Calculated properties

Calculations on the Mg(In) defect in InGaAlP₃ in P3m1, trigonal (+1% biaxial strain in the (0001) plane (indexed on the ordered cell), 1 in 4) with DFT-PBEsol (remark: doubtful) yield a total spin magnetic moment of the cell of 0.204 μB and a highest spin magnetic moment among all atomic sites of 0.022 μB.